Sr2MgAu4Ga3 in P-4m2 by r²SCAN → principal component of the electric field gradient at the strontium site 1.64 ×10²¹ V/m², asymmetry parameter of the electric field gradient at Sr 0.17, Sr quadrupolar coupling constant CQ (absolute value) 12.1 MHz, maximum strontium nuclear quadrupole resonance (NQR) frequency 2.01 MHz, principal component of the electric field gradient at the magnesium site 0.47 ×10²¹ V/m², asymmetry parameter of the electric field gradient at Mg 0.00
SrAu2SiTe4 in I222 by r2SCAN+rVV10 → principal component of the electric field gradient at the strontium site -3.77 ×10²¹ V/m², asymmetry parameter of the electric field gradient at Sr 0.36, Sr quadrupolar coupling constant CQ (absolute value) 27.8 MHz, maximum strontium nuclear quadrupole resonance (NQR) frequency 4.59 MHz, principal component of the electric field gradient at the silicon site 0.58 ×10²¹ V/m², asymmetry parameter of the electric field gradient at Si 0.90
CsPtAtO6 in P312, No. 149 by r²SCAN → principal component of the electric field gradient at the oxygen site -14.8 ×10²¹ V/m², asymmetry parameter of the electric field gradient at O 0.61, O quadrupolar coupling constant CQ (absolute value) 9.17 MHz, maximum oxygen nuclear quadrupole resonance (NQR) frequency 2.59 MHz
RbBiP2S6 in P21, No. 4 by r2SCAN+rVV10 → principal component of the electric field gradient at the rubidium site -1.67 ×10²¹ V/m², asymmetry parameter of the electric field gradient at Rb 0.45, Rb quadrupolar coupling constant CQ (absolute value) 5.40 MHz, maximum rubidium nuclear quadrupole resonance (NQR) frequency 2.79 MHz, principal component of the electric field gradient at the bismuth site -10.2 ×10²¹ V/m², asymmetry parameter of the electric field gradient at Bi 0.93
RuBrCl2 in Ama2, No. 40 by r2SCAN+rVV10 → principal component of the electric field gradient at the ruthenium site 9.94 ×10²¹ V/m², asymmetry parameter of the electric field gradient at Ru 0.03, Ru quadrupolar coupling constant CQ (absolute value) 111 MHz, maximum ruthenium nuclear quadrupole resonance (NQR) frequency 33.1 MHz, principal component of the electric field gradient at the bromine site -39.1 ×10²¹ V/m², asymmetry parameter of the electric field gradient at Br 0.30
magnesium metagermanate in Pmma, No. 51 by r²SCAN → principal component of the electric field gradient at the magnesium site 4.69 ×10²¹ V/m², asymmetry parameter of the electric field gradient at Mg 0.13, Mg quadrupolar coupling constant CQ (absolute value) 22.6 MHz, maximum magnesium nuclear quadrupole resonance (NQR) frequency 6.75 MHz, principal component of the electric field gradient at the germanium site -7.87 ×10²¹ V/m², asymmetry parameter of the electric field gradient at Ge 0.70
AgBSe2 in P21, No. 4 by r2SCAN+rVV10 → principal component of the electric field gradient at the silver site 11.6 ×10²¹ V/m², asymmetry parameter of the electric field gradient at Ag 0.17, principal component of the electric field gradient at the boron site 1.77 ×10²¹ V/m², asymmetry parameter of the electric field gradient at B 0.50, B quadrupolar coupling constant CQ (absolute value) 1.73 MHz, maximum boron nuclear quadrupole resonance (NQR) frequency 0.903 MHz
infinite-layer SrFeO2 in P4/mmm, No. 123 by r2SCAN+U → principal component of the electric field gradient at the strontium site -4.03 ×10²¹ V/m², asymmetry parameter of the electric field gradient at Sr 0.00, Sr quadrupolar coupling constant CQ (absolute value) 29.7 MHz, maximum strontium nuclear quadrupole resonance (NQR) frequency 4.96 MHz, principal component of the electric field gradient at the iron site 3.92 ×10²¹ V/m², asymmetry parameter of the electric field gradient at Fe 0.00
Ag2Zn2Ga in P4/mbm by r²SCAN → principal component of the electric field gradient at the gallium site -5.18 ×10²¹ V/m², asymmetry parameter of the electric field gradient at Ga 0.00, Ga quadrupolar coupling constant CQ (absolute value) 21.4 MHz, maximum gallium nuclear quadrupole resonance (NQR) frequency 10.7 MHz
C15H13Cl3N4O3S in P-1 by r2SCAN+rVV10 → principal component of the electric field gradient at the sulfur site -21.8 ×10²¹ V/m², asymmetry parameter of the electric field gradient at S 0.76, S quadrupolar coupling constant CQ (absolute value) 36.5 MHz, maximum sulfur nuclear quadrupole resonance (NQR) frequency 19.9 MHz
Rb2TlAgCl4 in Cmcm, No. 63 by r2SCAN+rVV10 → principal component of the electric field gradient at the silver site 2.17 ×10²¹ V/m², asymmetry parameter of the electric field gradient at Ag 0.37
CeHBr2 in R3m, No. 160 by r2SCAN+rVV10 → principal component of the electric field gradient at the hydrogen site -0.40 ×10²¹ V/m², asymmetry parameter of the electric field gradient at H 0.03, H quadrupolar coupling constant CQ (absolute value) 0.028 MHz, maximum hydrogen nuclear quadrupole resonance (NQR) frequency 0.021 MHz
K4Pa3ZrTe8 in R-3m, No. 166 by r2SCAN+rVV10 → principal component of the electric field gradient at the zirconium site -2.43 ×10²¹ V/m², asymmetry parameter of the electric field gradient at Zr 0.00, Zr quadrupolar coupling constant CQ (absolute value) 10.3 MHz, maximum zirconium nuclear quadrupole resonance (NQR) frequency 3.10 MHz
Y2AgAu3Al4 in P-4m2, No. 115 by r²SCAN → principal component of the electric field gradient at the yttrium site 3.64 ×10²¹ V/m², asymmetry parameter of the electric field gradient at Y 0.08, principal component of the electric field gradient at the silver site -2.71 ×10²¹ V/m², asymmetry parameter of the electric field gradient at Ag 0.00
Sr2CaAg6 in P6/mmm by r²SCAN → principal component of the electric field gradient at the calcium site -0.51 ×10²¹ V/m², asymmetry parameter of the electric field gradient at Ca 0.00, Ca quadrupolar coupling constant CQ (absolute value) 0.502 MHz, maximum calcium nuclear quadrupole resonance (NQR) frequency 0.108 MHz, principal component of the electric field gradient at the silver site 7.81 ×10²¹ V/m², asymmetry parameter of the electric field gradient at Ag 0.29
Cs2RbMgF5 in Immm, No. 71 by r²SCAN → principal component of the electric field gradient at the cesium site -14.7 ×10²¹ V/m², asymmetry parameter of the electric field gradient at Cs 0.00, Cs quadrupolar coupling constant CQ (absolute value) 1.22 MHz, maximum cesium nuclear quadrupole resonance (NQR) frequency 0.260 MHz, principal component of the electric field gradient at the rubidium site 6.79 ×10²¹ V/m², asymmetry parameter of the electric field gradient at Rb 0.05
Li3BP2O8 in P-1, No. 2 by r²SCAN → principal component of the electric field gradient at the boron site 0.31 ×10²¹ V/m², asymmetry parameter of the electric field gradient at B 0.75, B quadrupolar coupling constant CQ (absolute value) 0.308 MHz, maximum boron nuclear quadrupole resonance (NQR) frequency 0.168 MHz
ThSnI6 in P-31c, No. 163 by r2SCAN+rVV10 → principal component of the electric field gradient at the iodine site 24.8 ×10²¹ V/m², asymmetry parameter of the electric field gradient at I 0.44, I quadrupolar coupling constant CQ (absolute value) 412 MHz, maximum iodine nuclear quadrupole resonance (NQR) frequency 119 MHz
EuRhO3 in Pnma, No. 62 by r²SCAN → principal component of the electric field gradient at the rhodium site 2.17 ×10²¹ V/m², asymmetry parameter of the electric field gradient at Rh 0.43
BaMg9Pt2 in I41/amd by r²SCAN → principal component of the electric field gradient at the barium site -1.69 ×10²¹ V/m², asymmetry parameter of the electric field gradient at Ba 0.00, Ba quadrupolar coupling constant CQ (absolute value) 9.67 MHz, maximum barium nuclear quadrupole resonance (NQR) frequency 4.83 MHz
K3GdSi2O7 in P63/mcm, No. 193 by r²SCAN → principal component of the electric field gradient at the silicon site 2.60 ×10²¹ V/m², asymmetry parameter of the electric field gradient at Si 0.13
Sr2CaPt4Ge3 in P-4m2, No. 115 by r²SCAN → principal component of the electric field gradient at the strontium site 3.01 ×10²¹ V/m², asymmetry parameter of the electric field gradient at Sr 0.69, Sr quadrupolar coupling constant CQ (absolute value) 22.2 MHz, maximum strontium nuclear quadrupole resonance (NQR) frequency 3.56 MHz, principal component of the electric field gradient at the calcium site 2.72 ×10²¹ V/m², asymmetry parameter of the electric field gradient at Ca 0.00
Cr3Rh4Ga in I4/mmm, No. 139 by r²SCAN → principal component of the electric field gradient at the rhodium site 3.38 ×10²¹ V/m², asymmetry parameter of the electric field gradient at Rh 0.31, principal component of the electric field gradient at the gallium site -0.49 ×10²¹ V/m², asymmetry parameter of the electric field gradient at Ga 0.00, Ga quadrupolar coupling constant CQ (absolute value) 2.04 MHz, maximum gallium nuclear quadrupole resonance (NQR) frequency 1.02 MHz
SrSn2Se3 in Pmc21 by r2SCAN+rVV10 → principal component of the electric field gradient at the strontium site 4.01 ×10²¹ V/m², asymmetry parameter of the electric field gradient at Sr 0.11, Sr quadrupolar coupling constant CQ (absolute value) 29.6 MHz, maximum strontium nuclear quadrupole resonance (NQR) frequency 4.92 MHz